Calculated properties

Crystal; Space group; System; Functional; Remark; Result
Rh; Fm-3m; Rh-site Ni at the (111) ISF; r2SCAN meta-GGA; this method missed its lab check; change in the fault energy per 1% of sites (estimated for a dilute random solution) -4.7 mJ/m²
beta-Ga2O3; C2/m; threefold (two tetrahedral Ga neighbors) O site; HSE06 hybrid DFT; -; "on-site force constant of O (softest direction) 5.7 eV/Å²; on-site force constant of O (intermediate direction) 21.9 eV/Å²; on-site force constant of O (stiffest direction) 26.0 eV/Å²"
single gas-phase pair of neutral F and Tc atoms; -; lowest electronic state found, head-on collision, by centre-of-mass energy; scalar-relativistic r2SCAN; not checked against measurements; "distance of closest approach (at 300 eV) 0.657 Å; distance of closest approach (at 1000 eV) 0.4581 Å; distance of closest approach (at 3000 eV) 0.2995 Å"
melt-quenched amorphous InGaZnO4 (quench rate 3 K/ps); -; "O atom (neighbours Ga at 1.84 Å (which has 4 O), Ga at 1.85 Å (4 O), Zn at 2.06 Å (5 O); H at 2.27 Å; 2.27 Å from the defect) at an O vacancy holding one H (charge -1; as H on metal; the missing O was bonded to 3 In; nearest metals In at 1.9 Å, In at 1.9 Å, In at 2.0 Å, Zn at 2.9 Å and Ga at 3.5 Å)"; r2SCAN meta-GGA; "not checked against measurements; a learned potential made the glass; metals trap two of the electrons, and in HSE06 such forms are almost never as stable as charge +1; includes a lasting rearrangement of the glass; without the cell's charged background, about 0.2 eV higher per unit of positive charge; with the core hole its sign may differ"; "initial-state O 1s binding-energy shift (relative to its element's mean in the defect-free film) -0.08 eV; initial-state O 1s binding-energy shift (relative to the same atom without the defect) -0.70 eV"
OH/H-terminated Si(100)-(2×1) (one of each per dimer, all OH on the same side of the dimer row); -; reaction aniline → NHPh* + H* (by N-H scission, opening one of the surface's Si-Si bonds), 1.18 nm² cell; HSE06-D3(BJ)//r2SCAN+rVV10; "r2SCAN+rVV10 missed its lab check on barriers; the saddle covers only part of the step"; "activation barrier (from the adsorbed state) 1.23 eV; transition-state energy (relative to the separated reactants) 0.40 eV"
zirconium-doped HfO2 in the polar Pca2_1 phase, Zr on 75% of cation sites; -; stress-free, one quasi-random Zr24Hf8O64 cell; r2SCAN+rVV10; -; "effective coordination number of Zr 6.8; mean bond length of Zr 2.146 Å; effective coordination number of Hf 6.8; mean bond length of Hf 2.134 Å; effective coordination number of O 3.4; mean bond length of O 2.142 Å"
one Li atom on defect-free freestanding single-layer 1H-WS2; -; at the transition state for passing through; r2SCAN+rVV10; -; deformation energy of the sheet 2.99 eV
amorphous oxide of In and Ga in the atomic ratio 3:1; -; "O atom (bonded to 4 In; 3.41 Å from the defect) at an O vacancy holding one H (charge +1; as H on metal; the missing O was bonded to 3 In and 1 Ga; nearest metals Ga at 1.8 Å, In at 2.3 Å, In at 2.4 Å, In at 2.8 Å and In at 3.7 Å)"; r2SCAN meta-GGA; "not checked against measurements; a learned potential made the glass; without the cell's charged background, about 0.2 eV higher per unit of positive charge; with the core hole its sign may differ"; "initial-state O 1s binding-energy shift (relative to its element's mean in the defect-free film) 0.01 eV; initial-state O 1s binding-energy shift (relative to the same atom without the defect) 0.07 eV"
clean Si(001)-2×1; -; "reaction PH3(g) → PH2* + H* (dissociative adsorption; PH2 goes to the Si atom and H to the Sb atom) at the two atoms of one dimer (bare Si and bare Sb), 2.36 nm² cell"; HSE06-D3(BJ)//r2SCAN+rVV10; "not checked against measurements; its electronic state is in doubt"; reaction energy (from the separated reactants to the product) -0.72 eV
anatase TiO2 with 4 Sc for Ti and 2 O vacancies in 8 formula units; -; lowest arrangement found, stress-free, space group C2/m, the ideal anatase cell's axes a ≤ b, single domain at 0 K and fixed strain; r2SCAN+rVV10 with PBEsol's Born charges and ε∞; "this method missed its lab check; the anatase cell is partly reconstructed"; "lowest principal static permittivity 12.6; middle principal static permittivity 13.4; highest principal static permittivity 20.3"
amorphous indium gallium zinc oxide with an atomic ratio of In:Ga:Zn = 5:1:6; -; "interstitial H (charge 0; as H on metal; nearest metals Zn at 1.8 Å, Zn at 1.8 Å, Zn at 1.8 Å, In at 2.9 Å and Zn at 3.3 Å)"; r2SCAN meta-GGA; "not checked against measurements; a learned potential made the glass; the structure isn't a minimum in HSE06; this form is never the stable one in HSE06"; "standard deviation of the whole ESR pattern from In, Ga and H hyperfine splittings 10.9 mT; standard deviation of the whole ESR pattern from In, Ga and H hyperfine splittings (without the nucleus that adds most) 7.9 mT; participation ratio of the spin (as a share of a cell of about 160 atoms) 0.084"
polar orthorhombic (Pca21) ZrO2 with Ge on 6.25% of the cation sites; -; clamped to the polar phase's (111) plane at 0% biaxial strain, in its own lowest orientation, one quasi-random Zr30Ge2O64 cell; r2SCAN meta-GGA; not checked against measurements; energy relative to the polar Pca21 film 0.0 meV per formula unit
single gas-phase pair of neutral Be and Na atoms; -; lowest electronic state found, relative to the separate atoms; scalar-relativistic CCSD(T); not checked against measurements; "interaction energy (2 Å apart) 1.170 eV; interaction energy (2.2 Å apart) 0.506 eV; interaction energy (2.4 Å apart) 0.139 eV; interaction energy (2.6 Å apart) -0.040 eV"
activated complex in the gas-phase protolytic reaction between Rh(CH2CHCH2)3 and N2H4 that yields Rh(CH2CHCH2)2(NH2NH) and CH3CHCH2; -; singlet path; ωB97X-D3(BJ); -; "magnitude of the imaginary frequency 1200 cm-1; total Hirshfeld charge on the first reactant's atoms 0.06 e"
zinc blende BN; -; Na_B, charge -2, no free-carrier scattering, 1e20 defects/cm³; r2SCAN + T-matrix and Boltzmann transport; "this method missed its lab check on dopants that give free carriers; the defect's scattering is probably a little low"; lattice thermal conductivity at 300 K (with only the defect's force-constant change) 352 W/(m K)
gas-phase silylation reaction TiI4 + Si2Cl6 → Ti(SiCl3)I3 + SiCl3I; -; -; ωB97X-D3(BJ); -; "Ti-I distance (reacting bond in the first reactant) 2.49 Å; Ti-I Mayer bond order (reacting bond in the first reactant) 1.33; Hirshfeld charge on the Ti in the first reactant 0.17 e; Si-Si distance (reacting bond in the second reactant) 2.31 Å; Si-Si Mayer bond order (reacting bond in the second reactant) 0.90; Hirshfeld charge on the Si at the reaction site in the second reactant 0.24 e"
P substituting for Co at the Σ5 (310)[001] symmetric tilt grain boundary in fluorite CoSi2; -; substituting on the most open Co site, one solute atom per 0.89 nm²; r2SCAN meta-GGA; not checked against measurements; segregation energy from a substitutional site in bulk CoSi2 (negative if bound) 0.40 eV
adsorbed Ru atom on Si-terminated RuSi(210) (CsCl type); -; ideal cut, lowest-energy termination; r2SCAN meta-GGA; "not checked against measurements; uses lower magnetic states in which it wasn't relaxed; this ideal face wouldn't be stable in equilibrium"; effective formation energy (against the bulk, stoichiometric crystal at 300 °C) 1.12 eV
the reaction TaF5(g) + 5/2 [AlH(CH3)2]2(g) → Ta(s) + 1/2 Al(CH3)3(g) + 4 Al(CH3)2F(g) + 1/2 Al(CH3)F2(g) + 5/2 H2(g); -; -; rev-vdW-DF2; this method missed its lab check, putting depositions too far uphill; "electronic reaction energy -0.17 eV; reaction free energy with each gas at 1 bar (200 °C) -3.27 eV; reaction free energy with each gas at 1 bar (300 °C) -3.88 eV; reaction free energy with each gas at 1 bar (400 °C) -4.49 eV"
clean Si0.75Ge0.25(001)-(2×1) with a_in-plane = a_Si (ε = −1.0%); -; reaction PH3(g) → PH2* + H* (dissociative adsorption) at the two atoms of one dimer (bare Ge and bare Ge), 2.36 nm² cell; rev-vdW-DF2//r2SCAN+rVV10; "r2SCAN+rVV10 missed its lab check on barriers; one random arrangement of the alloy"; "transition-state energy (relative to the separated reactants) 0.03 eV; reverse barrier 1.31 eV"
3-atom Rh cluster on the bare α-Al2O3(0001) surface; -; unreacted with the surface; r2SCAN+rVV10; "this method missed its lab check; the flat form isn't level"; energy of the heaped or upright form less the flat-lying form 0.34 eV
wurtzite GaN containing 16.7 at.% dysprosium relative to total cations; -; stress-free, one quasi-random Ga40Dy8N48 cell, uniform polarization reversal through the layered hexagonal structure; DFT-LDA; not checked against measurements; "switching barrier 351.7 meV per formula unit; energy of the reversed state relative to the start, with the dopants left in place 3.1 meV per formula unit; spontaneous polarization (half the charge switched along c) 123.4 μC/cm²"
NH2/NH-terminated amorphous Si3N4 (4.3 NH2/nm², 4.3 NH/nm²); -; "reaction N-H* + Hf(NMe2)4 → N-Hf(NMe2)3* + HNMe2 (Hf(NMe2)4 = tetrakis(dimethylamido)hafnium) at a full inhibitor layer of dichlorodimethylsilane (bound by SiMe2Cl2 + H* → SiC2H6Cl* + HCl; 2.6 per nm²), 1.16 nm² cell"; HSE06-D3(BJ)//r2SCAN+rVV10; "not checked against measurements; its edge-sharing tetrahedra may be unusually reactive; one patch of a glass that a learned potential made; the slab has a lower form"; "transition-state energy (relative to the separated reactants) 1.10 eV; activation barrier (from the adsorbed state) 1.92 eV; shift of the transition-state energy by the inhibitor (inhibited less uninhibited surface, each at its best site) 2.03 eV; reaction energy (from the separated reactants to the adsorbed products) 0.95 eV; reaction energy (from the separated reactants to the separated products) 0.29 eV"
Ge-O bond-breaking step for Ge (cluster model GeH(GeH3)2-OH) reacting with H3PO4 in water; -; 3 further explicit waters, etchant at 1 mol/L, associative path; PBE0-D3(BJ)/SMD//B3LYP-D4; "this method missed its lab check; the change with temperature is unreliable; rough, as its top isn't a saddle"; "log10 of the Eyring rate per bond in s⁻¹ (80 °C, 1 mol/L of etchant) 4.3; log10 of the Eyring rate per bond in s⁻¹ (160 °C, 1 mol/L of etchant) 4.2"